{"formula": "ScSbSTe2", "sg": "Cm", "xc": "DFT-PBEsol", "formation energy [eV per atom]": -0.41}